Task: estimate the HSE result for arsenic substituting for germanium (next to 3 Si and 1 Sn) in monoclinic SnSi5Ge6 [P2, #3] (1/12 substitution).
Answer: theoretical largest spacing between adjacent energy levels near the Fermi level 0.652 eV and theoretical HOMO-LUMO gap 0.000 eV

Q: What does HSE06@PBE give for a neutral O interstitial in NaAuO2 [P21/m] (32-atom cell)?
A: The theoretical largest spacing between adjacent energy levels near the Fermi level is 2.991 eV and the theoretical HOMO-LUMO gap is 2.991 eV.

Task: estimate the PBEsol+DMFT result for a (100) film of YIr2P2 (about 8 Å thick (on the ordered crystal's own axes), with Co for the outermost Ir).
Answer: largest screened d-shell local moment in the paramagnetic phase 0.222 μB, largest instantaneous d-shell moment m_inst 1.408 μB and m*/m_band 1.123

Q: What does GGA-PBEsol give for cadmium substituting for indium (next to 2 As and 2 P) in triclinic Ga4In2P3As3 [P1, #1] (1/4 substitution)?
A: The ΔE_sub is 0.6 eV.

Q: What does HSE give for BaCaGe [Pnma]?
A: The mean atomic volume is 34 Å^3/atom.

Q: What does HSEsol+SOC give for the (110) surface of BaInP [P4/nmm] (9.6 Å film) (remark: doubtful: it includes the strain energy of another functional's geometry)?
A: The surface formation energy is 0.3 J/m².

Task: estimate the GGA-PBEsol result for Zn4SSe3 [P3m1].
Answer: mean atomic volume 22 Å^3/atom

Task: estimate the r²SCAN result for a neutral Ir vacancy in YIrAsO [P4/nmm] (32-atom cell).
Answer: average displacement of first-nearest-neighbor atoms away from the defect site -0.211 Å and maximum displacement of a host atom from its unrelaxed position 0.212 Å

Task: estimate the HSE result for potassium substituting for calcium in monoclinic Al2CaO4 [P21/m, #11] (1/4 substitution) (remark: doubtful: the k-mesh, or the interpolation on it, may be too coarse).
Answer: theoretical largest spacing between adjacent energy levels near the Fermi level 6.427 eV

Q: What does r²SCAN+D3(BJ) give for tetragonal La4Mg5Ca [P4/mmm, #123]?
A: The theoretical Eg is 0.0 eV.

Task: estimate the r²SCAN+SOC result for tetragonal Pd3Pt4Ru [I4/mmm, #139].
Answer: theoretical Eg 0.0 eV

Task: estimate the HSE result for the orthorhombic Pd2Sr3As3 (010) surface [Cmcm, #63] (11.2 Å thin film).
Answer: work function 3.4 eV